Formula; Space group; Theory; Result
MnRhGa2; P4/mmm, No. 123; r²SCAN; "Ga 4p orbital occupancy per atom 2.2; DOS-weighted average of E − E_F over occupied Ga 4p states -4.25 eV"
C11H9BrN4S; Pc, No. 7; r2SCAN+rVV10; "S 3p orbital occupancy per atom 3.9; occupied S 3p band centre relative to the VBM -2.94 eV; Br 4p orbital occupancy per atom 5.0; occupied Br 4p band centre relative to the VBM -2.82 eV"
strontium gadolinium tantalate (Sr2GdTaO6); P2_1/c, No. 14; r²SCAN; "Gd 5d orbital occupancy per atom 1.3; occupied Gd 5d band centre relative to the VBM -2.36 eV; Gd 4f orbital occupancy per atom 7.1; occupied Gd 4f band centre relative to the VBM -1.75 eV; Ta 5d orbital occupancy per atom 2.3; occupied Ta 5d band centre relative to the VBM -3.27 eV"
Cs6Au2OCl2; C2/m; r2SCAN+rVV10; "Cs 5p orbital occupancy per atom 6.0; occupied Cs 5p band centre relative to the VBM -8.63 eV; Au 5d orbital occupancy per atom 10; occupied Au 5d band centre relative to the VBM -2.42 eV; O 2p orbital occupancy per atom 5.4; occupied O 2p band centre relative to the VBM -0.08 eV"
rubidium tellurite (Rb2TeO3); C2/m, No. 12; r²SCAN; "O 2p orbital occupancy per atom 5.1; occupied O 2p band centre relative to the VBM -1.47 eV"
Cd3V4(PO4)6; P-1, No. 2; r2SCAN+U; "O 2p orbital occupancy per atom 5.1; occupied O 2p band centre relative to the VBM -4.33 eV"
HgBiAs; P3m1; r2SCAN+rVV10; "As 4s orbital occupancy per atom 1.8; DOS-weighted average of E − E_F over occupied As 4s states -10.81 eV; As 4p orbital occupancy per atom 3.7; DOS-weighted average of E − E_F over occupied As 4p states -3.14 eV"
La2IrPt3Ga4; P-4m2; r²SCAN; "Pt 5d orbital occupancy per atom 8.9; DOS-weighted average of E − E_F over occupied Pt 5d states -3.70 eV; Ga 4s orbital occupancy per atom 1.2; DOS-weighted average of E − E_F over occupied Ga 4s states -6.88 eV; Ga 4p orbital occupancy per atom 2.1; DOS-weighted average of E − E_F over occupied Ga 4p states -3.32 eV"
NH4CuCl3; P-4m2, No. 115; r2SCAN+U; "Cl 3p orbital occupancy per atom 5.6; DOS-weighted average of E − E_F over occupied Cl 3p states -2.19 eV"
Bi2CuTiO6; P2_1/c, No. 14; r2SCAN+U; "Ti 3d orbital occupancy per atom 1.9; occupied Ti 3d band centre relative to the VBM -3.68 eV; O 2p orbital occupancy per atom 5.0; occupied O 2p band centre relative to the VBM -3.01 eV"
Th3Ni4Si4; Immm, No. 71; r²SCAN; "Si 3p orbital occupancy per atom 2.9; DOS-weighted average of E − E_F over occupied Si 3p states -3.00 eV"
MgNi6Ga6; Immm, No. 71; r²SCAN; "Ni 3d orbital occupancy per atom 8.9; DOS-weighted average of E − E_F over occupied Ni 3d states -2.12 eV; Ga 4s orbital occupancy per atom 1.2; DOS-weighted average of E − E_F over occupied Ga 4s states -6.81 eV; Ga 4p orbital occupancy per atom 2.4; DOS-weighted average of E − E_F over occupied Ga 4p states -4.05 eV"
LaIr3Ga2; P6/mmm; r²SCAN; "La 5d orbital occupancy per atom 2.0; DOS-weighted average of E − E_F over occupied La 5d states -2.85 eV; La 4f orbital occupancy per atom 0.2; DOS-weighted average of E − E_F over occupied La 4f states -1.90 eV; Ir 5d orbital occupancy per atom 8.0; DOS-weighted average of E − E_F over occupied Ir 5d states -2.60 eV"
NbVGaC; P63mc; r²SCAN; "Nb 4d orbital occupancy per atom 4.1; DOS-weighted average of E − E_F over occupied Nb 4d states -3.24 eV; V 3d orbital occupancy per atom 3.8; DOS-weighted average of E − E_F over occupied V 3d states -2.60 eV; Ga 4s orbital occupancy per atom 1.1; DOS-weighted average of E − E_F over occupied Ga 4s states -6.46 eV"
HgH2SeBr2; Cmc21; r2SCAN+rVV10; "Br 4p orbital occupancy per atom 5.6; occupied Br 4p band centre relative to the VBM -1.25 eV"
TiCoRuAl; F-43m, No. 216; r²SCAN; "Al 3p orbital occupancy per atom 2.4; occupied Al 3p band centre relative to the VBM -3.56 eV"
PdAuSb4; P2_1/c, No. 14; r²SCAN; "Pd 4d orbital occupancy per atom 9.2; DOS-weighted average of E − E_F over occupied Pd 4d states -3.93 eV; Au 5d orbital occupancy per atom 9.5; DOS-weighted average of E − E_F over occupied Au 5d states -5.52 eV; Sb 5s orbital occupancy per atom 1.8; DOS-weighted average of E − E_F over occupied Sb 5s states -9.41 eV"
La3Fe8B6; Fmmm; r²SCAN; "La 5d orbital occupancy per atom 2.3; DOS-weighted average of E − E_F over occupied La 5d states -3.06 eV; La 4f orbital occupancy per atom 0.2; DOS-weighted average of E − E_F over occupied La 4f states -2.13 eV; Fe 3d orbital occupancy per atom 6.7; DOS-weighted average of E − E_F over occupied Fe 3d states -2.74 eV"
Na2CuAuTe2; P-6m2, No. 187; r2SCAN+rVV10; "Cu 3d orbital occupancy per atom 9.9; DOS-weighted average of E − E_F over occupied Cu 3d states -2.68 eV; Au 5d orbital occupancy per atom 9.7; DOS-weighted average of E − E_F over occupied Au 5d states -4.95 eV; Te 5s orbital occupancy per atom 1.8; DOS-weighted average of E − E_F over occupied Te 5s states -12.17 eV"
CaMgZn; Cmcm, No. 63; r²SCAN; "Zn 3d orbital occupancy per atom 10; DOS-weighted average of E − E_F over occupied Zn 3d states -7.35 eV"
CsTlMo2O8; P-3m1; r²SCAN; "Cs 5p orbital occupancy per atom 6.0; occupied Cs 5p band centre relative to the VBM -5.25 eV; Tl 6s orbital occupancy per atom 0.7; occupied Tl 6s band centre relative to the VBM -5.61 eV; Tl 6p orbital occupancy per atom 0.6; occupied Tl 6p band centre relative to the VBM -3.38 eV"
BiTa3(PO4)6; R3, No. 146; r²SCAN; "Bi 6s orbital occupancy per atom 1.9; occupied Bi 6s band centre relative to the VBM -6.93 eV; Bi 6p orbital occupancy per atom 1.1; occupied Bi 6p band centre relative to the VBM -5.02 eV; Ta 5d orbital occupancy per atom 2.3; occupied Ta 5d band centre relative to the VBM -5.26 eV"
MnRhGa; P6_3/mmc, No. 194; r²SCAN; "Mn 3d orbital occupancy per atom 5.5; DOS-weighted average of E − E_F over occupied Mn 3d states -2.87 eV; Rh 4d orbital occupancy per atom 8.5; DOS-weighted average of E − E_F over occupied Rh 4d states -2.68 eV; Ga 4s orbital occupancy per atom 1.2; DOS-weighted average of E − E_F over occupied Ga 4s states -7.34 eV"
farringtonite magnesium phosphate; -; r²SCAN; "P 3p orbital occupancy per atom 1.0; occupied P 3p band centre relative to the VBM -4.70 eV; O 2p orbital occupancy per atom 5.2; occupied O 2p band centre relative to the VBM -2.43 eV"